| Crystal | Space group | Method | Remark | Onset of direct absorption at 1 per μm [eV] | Calculated onset above band gap [eV] | Onset of direct absorption at 10 per μm [eV] | Direct absorption at 589 nm [per μm] | Efficiency of an ideal solar cell 0.5 μm thick by direct absorption [%] |
|---|---|---|---|---|---|---|---|---|
| Na2Sm2Ti3O10 | I4/mmm, #139 | r2SCAN shifted to the HSE06 gap | 4f levels left out | 4.61 | 0.96 | 5.07 | 0.00 | 0.0 |
| C6H6ClNO2S | Cc, #9 | r2SCAN+rVV10 shifted to the HSE06 gap | - | 5.02 | 0.01 | 5.07 | 0.00 | 0.0 |
| Pr3GdAl4O12 | R32, #155 | r2SCAN shifted to the HSE06 gap | 4f levels left out | 5.81 | 0.12 | 7.09 | 0.00 | 0.0 |
| KPaO2Se | P4mm, #99 | r2SCAN shifted to the HSE06 gap with spin–orbit coupling | - | 3.24 | 0.66 | 3.44 | 0.00 | 2.2 |
| KSc2F7 | Cmmm, #65 | r2SCAN shifted to the HSE06 gap | - | 9.01 | 0.67 | 9.15 | 0.00 | 0.0 |
| Mg30NiCoO32 | P4/mmm, #123 | r2SCAN+U shifted to the HSE06 gap | - | 5.31 | 0.58 | 6.76 | 0.00 | 0.0 |
| AgNO3 | R3c | r2SCAN shifted to the HSE06 gap | - | 3.78 | 0.20 | 4.16 | 0.00 | 0.3 |
| Ba4LaTiNb3O15 | P3m1, #156 | r2SCAN shifted to the HSE06 gap | - | 4.44 | 0.27 | 4.64 | 0.00 | 0.0 |
| NaSrTaS4 | P21/m | r2SCAN+rVV10 shifted to the HSE06 gap | - | 3.49 | 0.31 | 3.68 | 0.00 | 1.4 |
| Hg3(SO4)2(OH)2·H2O | C2/c, #15 | r2SCAN+rVV10 shifted to the HSE06 gap | - | 4.48 | 0.91 | 5.49 | 0.00 | 0.0 |
| Cs2NaGa3F12 | R-3m, #166 | r2SCAN shifted to the HSE06 gap | - | 8.29 | 0.26 | 9.07 | 0.00 | 0.0 |
| Pb3PoO4Br2 | Amm2, #38 | r2SCAN shifted to the HSE06 gap | - | 3.07 | 0.51 | 4.04 | 0.00 | 3.2 |
| C32H28N6NiO4 | P-1 | r2SCAN+rVV10 shifted to the HSE06 gap | - | 4.53 | 0.54 | 4.99 | 0.00 | 0.0 |
| beta-cobalt sulphate | - | r2SCAN+U shifted to the HSE06 gap | - | 5.04 | 0.02 | 5.65 | 0.00 | 0.0 |
| LiSn(CO3)(PO4) | P2_1/m, #11 | r2SCAN shifted to the HSE06 gap | - | 6.32 | 0.92 | 7.23 | 0.00 | 0.0 |
| C6H6Au2N4Sn | C2/c, #15 | r2SCAN+rVV10 shifted to the HSE06 gap | - | 2.80 | 0.02 | 2.81 | 0.00 | 7.1 |
| FrHS3 | P2_1, #4 | r2SCAN+rVV10 shifted to the HSE06 gap | - | 3.06 | 0.25 | 3.42 | 0.00 | 3.6 |
| LaZnCl5 | C2/c, #15 | r2SCAN+rVV10 shifted to the HSE06 gap | - | 6.05 | 0.10 | 6.14 | 0.00 | 0.0 |
| ReSbOF10 | Cmmm | r2SCAN+rVV10 shifted to the HSE06 gap | - | 4.43 | 0.05 | 5.33 | 0.00 | 0.0 |
| Mg4FeO5 | P-1, #2 | r2SCAN+U shifted to the HSE06 gap | - | 4.78 | 1.11 | 6.03 | 0.00 | 0.0 |
| Ca2(O2)F2 | C2/m, #12 | r2SCAN shifted to the HSE06 gap | - | 7.46 | 2.55 | 8.78 | 0.00 | 0.0 |
| C20H19ClN2O | P1, #1 | r2SCAN+rVV10 shifted to the HSE06 gap | - | 4.11 | 0.01 | 4.20 | 0.00 | 0.0 |
| CaCo3(CO3)4 | P1, #1 | r2SCAN+U shifted to the HSE06 gap | - | 4.83 | 0.06 | 5.99 | 0.00 | 0.0 |
| C7H13BCl3NTi | P2_1, #4 | r2SCAN+rVV10 shifted to the HSE06 gap | - | 3.01 | 0.02 | 4.18 | 0.00 | 3.6 |
| C4H16N10O6Se | P-1 | r2SCAN+rVV10 shifted to the HSE06 gap | - | 5.35 | 0.94 | 5.92 | 0.00 | 0.0 |
| Fr2TeO2F4 | C2/m, #12 | r2SCAN shifted to the HSE06 gap | - | 5.45 | 0.52 | 6.06 | 0.00 | 0.0 |
| C15H12Br2O | Cc | r2SCAN+rVV10 shifted to the HSE06 gap | - | 3.91 | 0.05 | 4.10 | 0.00 | 0.1 |
| Nd2Te4O11 | C2/c, #15 | r2SCAN shifted to the HSE06 gap | 4f levels left out | 4.83 | 0.18 | 4.96 | 0.00 | 0.0 |
| C6H22B10Ge2 | P2/c, #13 | r2SCAN+rVV10 shifted to the HSE06 gap | - | 5.89 | 0.04 | 5.98 | 0.00 | 0.0 |
| Cu3Ti2Nb2O12 | C2/m, #12 | r2SCAN shifted to the HSE06 gap | - | 3.39 | 0.38 | 3.50 | 0.00 | 1.9 |
| SrPb2Br6·5H2O | C2/c | r2SCAN shifted to the HSE06 gap with spin–orbit coupling | - | 3.79 | 0.09 | 3.89 | 0.00 | 0.3 |
| Cs2Rb3InCl6 | C2/m, #12 | r2SCAN+rVV10 shifted to the HSE06 gap | - | 4.54 | 0.14 | 4.81 | 0.00 | 0.0 |